Calculated properties

formula	system	theory	remark	result
MoOCl4 adsorbed on bare TiN(100)	coverage 0.86 per nm², intact	r²SCAN+rVV10	partly dissociated, with a bond stretched by over 18%	adsorbate net charge from Bader analysis -1.71 e; ΔΦ_ads 2.46 eV; absolute Hirshfeld spin moment of the adsorbate 2.01 Bohr magnetons
C2(ads) on F-precovered Ru(0001) with an F areal density of 11.8 × 10^14 cm⁻²	1.02 nm² cell	rev-vdW-DF2	the layer rearranges into a higher form than its reference, and a lower one may exist	q_ads (Bader) -0.71 e; work-function difference between the surface with and without the adsorbate 0.01 eV; maximum harmonic vibrational wavenumber of the adsorbate 1394 cm^-1
CH2F2 on a Si(100)-(2×1) slab whose dimers each hold one OH and one H, with all OH on the same side of the row	coverage 0.85 per nm², intact	r²SCAN+rVV10	-	adsorbate net charge from Bader analysis -0.03 e; ΔE_vac on adsorption -0.13 eV
HBr on bare C-type (bixbyite) Y2O3(111)	coverage 0.52 per nm², intact	r²SCAN+rVV10	at best metastable, as a reacted form is lower in r2SCAN+rVV10	adsorbate net charge from Bader analysis -0.01 e; ΔE_vac on adsorption -0.17 eV
α-cristobalite SiO2(101) (4.9 single silanols per nm²) with adsorbed SiF4	coverage 0.61 per nm², intact	r²SCAN+rVV10	-	adsorbate net charge from Bader analysis -0.02 e; ΔE_vac on adsorption 0.02 eV
NO on an amorphous HfO2 film surface with [OH] = 6.7 nm⁻²	coverage 0.84 per nm², intact	r²SCAN+rVV10	one small patch, and a learned potential made the glass	adsorbate net charge from Bader analysis -0.04 e; ΔE_vac on adsorption -0.04 eV; absolute Hirshfeld spin moment of the adsorbate 0.93 Bohr magnetons
SiHF2 adspecies on the Si termination of tetragonal MoSi2(112)	-	rev-vdW-DF2	some starts fell apart, so it may be short-lived	q_ads (Bader) -0.12 e; adsorption-induced work function change at a coverage of one adsorbate per 1.24 nm² 0.35 eV; maximum harmonic vibrational wavenumber of the adsorbate 2149 cm^-1
CH3CH2CH2CH on the Si-terminated (021) facet of TiSi2 in the C49 structure (axis convention a < c < b)	-	rev-vdW-DF2	-	q_ads (Bader) -1.03 e; adsorption-induced work function change at a coverage of one adsorbate per 1.36 nm² -0.15 eV; maximum harmonic vibrational wavenumber of the adsorbate 3006 cm^-1
Mo(PhEt) adsorbed on Mo(110) precovered with 8.0 O per nm²	1.12 nm² cell, PhEt: ethylbenzene	rev-vdW-DF2	-	q_ads (Bader) 0.62 e; work-function difference between the surface with and without the adsorbate -1.27 eV; maximum harmonic vibrational wavenumber of the adsorbate 3115 cm^-1
CH3C(CH3)N adsorbed on Ni/Si-terminated NiSi(111)	-	rev-vdW-DF2	-	q_ads (Bader) -1.89 e; adsorption-induced work function change at a coverage of one adsorbate per 1.16 nm² -0.35 eV; maximum harmonic vibrational wavenumber of the adsorbate 3008 cm^-1
HCl on hydroxylated h-La2O3(0001) (10.0 OH/nm²)	coverage 0.83 per nm², intact	r²SCAN+rVV10	one of several forms of this termination; the surface is metastable, as it has a lower form; at best metastable, as a reacted form is lower in r2SCAN+rVV10	adsorbate net charge from Bader analysis -0.01 e; ΔE_vac on adsorption -0.21 eV
CHCHCH on Rh(211)	-	rev-vdW-DF2	-	q_ads (Bader) -0.35 e; adsorption-induced work function change at a coverage of one adsorbate per 1.07 nm² -0.37 eV; maximum harmonic vibrational wavenumber of the adsorbate 2995 cm^-1